First-principles data

1. Hg4SeTeS2 (Pmm2): PET-OMat-S (machine-learned potential) K0 42 GPa
2. GeHf₅N₈ (Pm, No. 6): SevenNet-l3i5 (machine-learned potential) K0 120 GPa
3. Hf-Ti-Ag compound HfTiAg (I4mm, No. 107): DFT (PBEsol) K0 125 GPa
4. silver monoiodide (F-43m, No. 216): RPBE K0 20 GPa; vs experimental value: bulk modulus 24.3 GPa (zincblende)
5. Y-Sc-Cu compound YScCu₂ (P4/mmm, No. 123): DFT (r2SCAN) K0 83 GPa
6. Hf2ZrGeSi2N8 (C2): MACE-MPA-0 (machine-learned potential) K0 159 GPa
7. indium copper oxide (InCu₃O₂) (R-3m, No. 166): DFT (PBEsol) K0 58 GPa
8. Li₃Cl₂Br (I4/mmm, No. 139): DFT-LDA K0 36 GPa
9. ordered Pt₂Si₀.₅Ge₀.₅ (Cmmm, No. 65): DFT (PBE) K0 192 GPa
10. Rb2SnI6 (Fm-3m): DFT (PBEsol) K0 12 GPa
11. Ge3SiC (Cm): PET-OMat-S (machine-learned potential) K0 90 GPa
12. In2GaAlO6 (P-6m2): MACE-MPA-0 (machine-learned potential) K0 168 GPa
13. trihafnium tetranitride (I-43d, No. 220): DFT (PBEsol) K0 138 GPa; vs experimental value: Hf3N4 (cubic Th3P4 type, I-43d): bulk modulus 250 GPa (approximate, preliminary, pressure derivative fixed at 4)
14. ordered Na₀.₇₅Li₀.₂₅H (Pm-3m, No. 221): r²SCAN+D3(BJ)-ATM K0 28 GPa
15. gallium scandium indium oxide (Ga₂ScInO₆) (R3, No. 146): DFT (PBEsol) K0 195 GPa
16. Nb3CN2 (I4/mmm): PET-OMat-S (machine-learned potential) K0 274 GPa
17. barium titanium nickel antimonide (BaTiNi₂Sb₂) (R3m, No. 160): MACE-MPA-0 (machine-learned potential) K0 66 GPa
18. Al₆Sb₅As (P31m, No. 157): DFT (PBEsol) K0 56 GPa
19. indium aluminum gallium nitride (InAlGaN₃) (Cm, No. 8): PET-OMat-S+D3(BJ) (machine-learned potential) K0 162 GPa
20. ordered HfSnSe₁.₅S₂.₅ (Cm, No. 8): MACE-MPA-0+D3(BJ) (machine-learned potential) K0 36 GPa
21. L1₂-ordered AgPt₃: DFT (PBEsol) K0 241 GPa
22. In₃NPAs (P3m1, No. 156): MACE-MPA-0 (machine-learned potential) K0 71 GPa
23. ordered Cd₀.₅Hg₁.₅PbS₁.₅Se₁.₅ (P31m, No. 157): PET-OMat-S (machine-learned potential) K0 39 GPa
24. rock-salt magnesium monoxide: rSCAN K0 173 GPa; vs experimental value: bulk modulus 160 GPa (periclase, single crystal, 298 K, adiabatic)